Computed values

Task: estimate the r2SCAN meta-GGA result for PbCuAsO4 in P-1.
Answer: mean Bader charge (Pb) 1.47 e, mean Bader charge (Cu) 0.63 e, mean Bader charge (As) 2.80 e and mean Bader charge (O) -1.22 e

Q: What does r2SCAN meta-GGA give for Pd2PtBi in P4/mmm?
A: The absorption of a small sphere in water (400 to 700 nm) is 10 μm²/μm³ and the absorption of a small sphere in water (700 to 1350 nm) is 4.0 μm²/μm³.

Q: What does r2SCAN+rVV10 give for NaLiPb2Cl6 in R3?
A: The volume is 25.8 Å³ per atom.

Q: What does r2SCAN meta-GGA give for BaAu3P in Cmcm?
A: The volume is 22.5 Å³ per atom.